Computed values

Q: What does DFT (LDA) give for the (0 0 1) facet of Pt2Mo-type Ni2V (film thickness 11.4 Å)?
A: The E_surf is 3.68 J/m².